Simulation summary

| Compound | System | Theory | Remark | r(N-H) [Å] | r(N-Zr) [Å] | z coordinate relative to the highest non-hydrogen atom of the slab without adsorbate [Å] |
|---|---|---|---|---|---|---|
| (0001)-oriented β-Si₃N₄ with surface concentrations of 6.0 × 10¹⁴ NH₂/cm² and 6.0 × 10¹⁴ NH/cm² | N atom (in Cl2H2NZr; bonded to 2 H and Zr) of the adsorbed product of the step N-ZrCl3* + NH3 → N-ZrCl2(NH2)* + HCl (earlier: ZrCl4 binds at N-H and loses Cl as HCl), 0.67 nm⁻² coverage | r2SCAN+rVV10 | the product may have lower forms | 1.01 | 2.07 | 1.9 |